First-principles data

Crystal	Case	Theory	Remark	Result
a parallel bilayer of HfS2 on GaS in AbbA BcA stacking	sites lettered from the bottom, anions in capitals, strained to a common lattice	rev-vdW-DF2	not checked against measurements	electrostatic potential offset between vacuum plateaus (top minus bottom) -33.6 mV; rigid-layer shear mode frequency 15.8 1/cm; rigid-layer breathing mode frequency 31.8 1/cm
stack of α-In2Se3 (fourfold side down), α-In2Se3 (fourfold side down) and α-In2Se3 (fourfold side up) (bottom to top) in AbBcA BcCaB CbAaC stacking	sites lettered from the bottom, anions in capitals	HSE06-D3(BJ) on r2SCAN+rVV10 geometries	not checked against measurements	electrostatic potential offset between vacuum plateaus (top minus bottom) -1349.9 mV; P_2D (out of plane, positive upward) -11.952 pC/m
an antiparallel bilayer of PtSe2 in AbC AcB stacking	at +2% biaxial strain, sites lettered from the bottom, anions in capitals	rev-vdW-DF2	not checked against measurements	electrostatic potential offset between vacuum plateaus (top minus bottom) 84.0 mV; rigid-layer shear mode frequency 18.5 1/cm; rigid-layer breathing mode frequency 29.3 1/cm; interlayer electrostatic potential difference (top minus bottom, averaged over each layer's atoms) 70.5 mV
a stack of MoS2, MoS2 and WS2 (bottom to top) in AbA CaC AbA stacking	sites lettered from the bottom, anions in capitals, strained to a common lattice	HSE06-D3(BJ) on r2SCAN+rVV10 geometries	not checked against measurements	electrostatic potential offset between vacuum plateaus (top minus bottom) 25.6 mV; P_2D (out of plane, positive upward) 0.227 pC/m
a 5-layer stack of WSe2 in AbA CaC AbA BaB AcA stacking	sites lettered from the bottom, anions in capitals	HSE06-D3(BJ) on r2SCAN+rVV10 geometries	not checked against measurements	electrostatic potential offset between vacuum plateaus (top minus bottom) -45.9 mV; P_2D (out of plane, positive upward) -0.406 pC/m
bilayer of H-WSTe (Te-W-S from the bottom) on WSe2 in AbA AbA stacking	sites lettered from the bottom, anions in capitals, strained to a common lattice	rev-vdW-DF2	not checked against measurements	electrostatic potential offset between vacuum plateaus (top minus bottom) -1328.6 mV
rhombohedral-stacked bilayer BN (Ab Bc from bottom to top)	under a vertical pressure of 8 GPa, sites lettered from the bottom, anions in capitals	rev-vdW-DF2	not checked against measurements	electrostatic potential offset between vacuum plateaus (top minus bottom) 330.6 mV; rigid-layer shear mode frequency 61.8 1/cm; rigid-layer breathing mode frequency 164.5 1/cm; interlayer electrostatic potential difference (top minus bottom, averaged over each layer's atoms) 320.3 mV
bilayer MoSe<sub>2</sub> (bottom)/MoSSe (top, S-Mo-Se going up) with stacking sequence AbA BaB	sites lettered from the bottom, anions in capitals, strained to a common lattice	optB86b-vdW	not checked against measurements	electrostatic potential offset between vacuum plateaus (top minus bottom) 635.6 mV; rigid-layer shear mode frequency 18.3 1/cm; rigid-layer breathing mode frequency 32.5 1/cm
bilayer of H-MoSTe (S-Mo-Te from the bottom) on MoSe2 in AbA BcB stacking	sites lettered from the bottom, anions in capitals, strained to a common lattice	rev-vdW-DF2	not checked against measurements	electrostatic potential offset between vacuum plateaus (top minus bottom) 1282.2 mV; rigid-layer shear mode frequency 19.7 1/cm; rigid-layer breathing mode frequency 31.2 1/cm
single-layer InSe covered by an antiparallel CdBr<sub>2</sub> monolayer in the AbbA BaC arrangement	sites lettered from the bottom, anions in capitals, strained to a common lattice	HSE06-D3(BJ) on r2SCAN+rVV10 geometries	not checked against measurements	electrostatic potential offset between vacuum plateaus (top minus bottom) 60.7 mV
stack of α-In2Se3-type Ga2Se3 (fourfold side down), α-In2Se3-type Ga2Se3 (fourfold side up) and α-In2Se3-type Ga2Se3 (fourfold side down) (bottom to top) in AbBcA BaCcB CaAbC stacking	sites lettered from the bottom, anions in capitals	HSE06-D3(BJ) on r2SCAN+rVV10 geometries	not checked against measurements	electrostatic potential offset between vacuum plateaus (top minus bottom) -1310.4 mV; P_2D (out of plane, positive upward) -11.603 pC/m
bilayer of WSSe (S-W-Se from the bottom) on MoSSe (Se-Mo-S from the bottom) in AbA CbC stacking	sites lettered from the bottom, anions in capitals, strained to a common lattice	optB86b-vdW	not checked against measurements	electrostatic potential offset between vacuum plateaus (top minus bottom) 18.1 mV; rigid-layer shear mode frequency 15.3 1/cm; rigid-layer breathing mode frequency 27.8 1/cm
antiparallel-stacked HfSe<sub>2</sub> bilayer in the AbC AcB configuration	sites lettered from the bottom, anions in capitals	r2SCAN+rVV10	not checked against measurements	electrostatic potential offset between vacuum plateaus (top minus bottom) 59.9 mV; interlayer electrostatic potential difference (top minus bottom, averaged over each layer's atoms) 50.3 mV; interlayer charge transfer (electrons moved from the lower to the upper layer) -1.38 ×10¹² cm⁻²
antiparallel bilayer of HfSe2 on GaSe midway between AbbA BaC and AbbA CbA stacking	sites lettered from the bottom, anions in capitals, strained to a common lattice	HSE06-D3(BJ) on r2SCAN+rVV10 geometries	not checked against measurements	electrostatic potential offset between vacuum plateaus (top minus bottom) -20.1 mV
parallel two-layer stack with SnS<sub>2</sub> (AbC) below and PtSe<sub>2</sub> (AbC) above	sites lettered from the bottom, anions in capitals, strained to a common lattice	optB86b-vdW	not checked against measurements	electrostatic potential offset between vacuum plateaus (top minus bottom) 7.0 mV; rigid-layer shear mode frequency 21.0 1/cm; rigid-layer breathing mode frequency 26.7 1/cm
0°-aligned MoSe<sub>2</sub>/MoSe<sub>2</sub> bilayer (bottom layer AbA, top layer BcB)	under a vertical pressure of 1 GPa, sites lettered from the bottom, anions in capitals	optB86b-vdW	not checked against measurements	electrostatic potential offset between vacuum plateaus (top minus bottom) -65.5 mV; rigid-layer shear mode frequency 20.7 1/cm; rigid-layer breathing mode frequency 34.9 1/cm; E<sub>VB</sub>(K) − E_(VB−1)(K) 73 meV; interlayer electrostatic potential difference (top minus bottom, averaged over each layer's atoms) -62.2 mV
antiparallel bilayer of SnS2 on H-MoTe2 in AbA CbA stacking	sites lettered from the bottom, anions in capitals, strained to a common lattice	rev-vdW-DF2	not checked against measurements	electrostatic potential offset between vacuum plateaus (top minus bottom) -252.7 mV; rigid-layer shear mode frequency 18.6 1/cm; rigid-layer breathing mode frequency 28.6 1/cm
bilayer van der Waals heterostructure of PtSe<sub>2</sub> on GaSe with parallel AbbA BcA stacking	sites lettered from the bottom, anions in capitals, strained to a common lattice	optB86b-vdW	not checked against measurements	electrostatic potential offset between vacuum plateaus (top minus bottom) -237.7 mV; rigid-layer shear mode frequency 14.9 1/cm; rigid-layer breathing mode frequency 24.2 1/cm
antiparallel bilayer of SnS2 on GaSe midway between AbbA BaC and AbbA CbA stacking	sites lettered from the bottom, anions in capitals, strained to a common lattice	rev-vdW-DF2	not checked against measurements	electrostatic potential offset between vacuum plateaus (top minus bottom) -123.8 mV
parallel bilayer of ZrS2 on GaSe midway between AbbA BcA and AbbA CaB stacking	sites lettered from the bottom, anions in capitals, strained to a common lattice	rev-vdW-DF2	not checked against measurements	electrostatic potential offset between vacuum plateaus (top minus bottom) -68.2 mV
AbbA CbA-stacked antiparallel heterobilayer of SnS<sub>2</sub> on GaS	sites lettered from the bottom, anions in capitals, strained to a common lattice	HSE06-D3(BJ) on r2SCAN+rVV10 geometries	not checked against measurements	electrostatic potential offset between vacuum plateaus (top minus bottom) -4.3 mV
antiparallel-stacked HfS<sub>2</sub> bilayer in the AbC AcB configuration	sites lettered from the bottom, anions in capitals	rev-vdW-DF2	not checked against measurements	electrostatic potential offset between vacuum plateaus (top minus bottom) 47.2 mV; rigid-layer shear mode frequency 13.4 1/cm; rigid-layer breathing mode frequency 31.5 1/cm; interlayer electrostatic potential difference (top minus bottom, averaged over each layer's atoms) 38.3 mV
5-layer stack of WS2 in AbA CaC BcB CbC BaB stacking	sites lettered from the bottom, anions in capitals	HSE06-D3(BJ) on r2SCAN+rVV10 geometries	not checked against measurements	electrostatic potential offset between vacuum plateaus (top minus bottom) 49.7 mV; P_2D (out of plane, positive upward) 0.440 pC/m